First-principles data

Q: What does HSE06 hybrid DFT give for LaTaO4 (P2/c)?
A: The mean nearest-neighbour (NN) distance of lanthanum for a coordination number of 8 is 2.513 Å.